* m-hafnium oxide, nearest-neighbor N_O–Mg_Hf pair, charge +2, spin 1/2, on the O site with 3 Hf at a mean 2.08 Å, about C1 symmetry, nucleus: O with 1 N at 1.36 Å and 2 Hf at 2.15 to 2.26 Å, 1.36 Å from the atom with the most spin: HSE06 hybrid DFT smallest-magnitude principal value of the ¹⁷O hyperfine tensor 10.9 MHz, ¹⁷O HFC principal value A_ii (second largest in magnitude) 12.9 MHz, ¹⁷O A-tensor eigenvalue of largest magnitude -59.2 MHz, core-polarization contribution to the ¹⁷O isotropic hyperfine coupling constant 17.4 MHz
* alpha-quartz silica, nearest-neighbor Va_O–F_O pair, charge 0, spin 1/2, about C1 symmetry, nucleus: O with 2 Si at 1.61 Å, 3.47 Å from the atom with the most spin: HSE06 hybrid DFT smallest-magnitude principal value of the ¹⁷O hyperfine tensor -8.35 MHz, ¹⁷O HFC principal value A_ii (second largest in magnitude) -8.41 MHz, ¹⁷O A-tensor eigenvalue of largest magnitude -17.2 MHz, core-polarization contribution to the ¹⁷O isotropic hyperfine coupling constant 2.04 MHz
* alpha-alumina, nearest-neighbor H_i–Cl_O pair, charge +1, spin 1/2, about C1 symmetry, nucleus: O with 4 Al at 1.84 to 1.98 Å and 1 H at 2.01 Å, 2.01 Å from the atom with the most spin: HSE06 hybrid DFT (remark: this charge is never the stable one) smallest-magnitude principal value of the ¹⁷O hyperfine tensor -26.2 MHz, ¹⁷O HFC principal value A_ii (second largest in magnitude) -26.3 MHz, ¹⁷O A-tensor eigenvalue of largest magnitude -53.7 MHz, core-polarization contribution to the ¹⁷O isotropic hyperfine coupling constant 6.77 MHz